{"compound": "BaSrNH", "space_group": "P63mc", "method": "r2SCAN", "cell volume per atom [Å³ per atom]": 22.3}
{"compound": "Mo2CrRhN", "space_group": "P4/mmm", "method": "PBEsol+DMFT", "largest lasting magnetic moment of any d shell in the paramagnetic regime [Bohr magnetons]": 0.797, "largest instantaneous d-shell moment m_inst [Bohr magnetons]": 2.167, "mass enhancement factor": 1.453}
{"compound": "MoNi3", "space_group": "P6_3/mmc, No. 194", "method": "r2SCAN", "near-Fermi-level density of states (DOS, window half-width ≈ 0.2 eV) [states/eV per atom]": 0.988}
{"compound": "Mg2Al3GaTe8", "space_group": "C2", "method": "PBEsol", "cell volume per atom [Å³ per atom]": 31.7}
{"compound": "Cs3RbO2", "space_group": "P-4m2, No. 115", "method": "HSE06", "remark": "doubtful", "formation enthalpy [eV/atom]": -0.82}
{"compound": "Fe7Mn3PdNi3", "space_group": "P4mm, No. 99", "method": "PBEsol", "remark": "doubtful; without LO-TO splitting", "ω_max(Γ) [cm^-1]": 291}
{"compound": "InGeP", "space_group": "P6_3mc, No. 186", "system": "-4.5% biaxial (11-20) strain at constant perpendicular cell length", "method": "WC", "near-Fermi-level density of states (DOS, window half-width ≈ 0.2 eV) [states/eV per atom]": 0.409}
{"compound": "K4Ca4AsP3", "space_group": "P-1, No. 2", "method": "PET-OMat-S (machine-learned potential)", "K0 [GPa]": 23}
{"compound": "MgHf5", "space_group": "P-62m", "method": "MACE-MPA-0 (machine-learned potential)", "elastic stiffness constant C44 [GPa]": 51.95, "Poisson's ratio νH in the Hill approximation": 0.292, "polycrystalline longitudinal sound velocity [km/s]": 3.875, "vt (polycrystal) [km/s]": 2.099, "Debye temperature from elastic wave velocities [K]": 248.4}
{"compound": "In4HgTe3", "space_group": "Cmmm, No. 65", "method": "HSE06", "calculated VBM–CBM gap [eV]": 0.00}
{"compound": "Ti6Bi2P", "space_group": "P-62m, No. 189", "method": "MACE-MPA-0 (machine-learned potential)", "elastic stiffness constant C44 [GPa]": 72.77, "Poisson's ratio νH in the Hill approximation": 0.285, "polycrystalline longitudinal sound velocity [km/s]": 4.999, "vt (polycrystal) [km/s]": 2.743, "Debye temperature from elastic wave velocities [K]": 347.3}
{"compound": "HoSb2O4I", "space_group": "P4/mmm", "method": "HSE06", "largest single-site spin moment (m_max) [Bohr magnetons]": 3.930}